Fr2NaLiSe2 (P-4m2, No. 115) by LDA => theoretical band gap 1.68 eV
Hg3Sn3S2Te4 (P4mm, No. 99), on the lattice of Pb3Sn3S2Te4 by PBEsol => density of states within about 0.4 eV of the Fermi level 0.403 states/eV per atom
NbPt2Ni (I4/mmm, No. 139) by r²SCAN => bulk modulus 262 GPa
Sc6ZrTa (Pmm2) by r²SCAN => energy of formation 0.07 eV/atom